Calculated properties

| formula | space group | theory | formation energy [eV/atom] |
|---|---|---|---|
| triclinic W₂HgSmO₈ | P-1 | DFT-r2SCAN | -2.43 |
| hexagonal Ta₂AsTe | P-6m2 | r²SCAN+rVV10 | -0.26 |
| monoclinic V₂Cu₃O₈ | P2₁/c | r²SCAN+U | -1.64 |
| orthorhombic Al₃ZnGeN₅ | C222₁ | DFT-r2SCAN | -1.08 |
| ScZrCoNiAs2 | R3m | DFT-r2SCAN | -0.98 |
| monoclinic Zn₂CdK₂GeTe₆ | C2/c | DFT-r2SCAN | -0.66 |
| TlInS2-II | R-3m | DFT-PBEsol | -0.54 |
| monoclinic V₃AlO₆F₂ | Cm | r²SCAN+U | -2.81 |
| Al2SbAs | I-42d | r²SCAN+rVV10 | -0.40 |
| tetragonal Sn₂GaGe₂ | I4₁/amd | r²SCAN+rVV10 | 0.08 |
| tetragonal NbZrGe | I4/mmm | DFT-PBEsol | -0.76 |
| hexagonal Mg₂ScLiB₈ | P6/mmm | DFT-r2SCAN | -0.31 |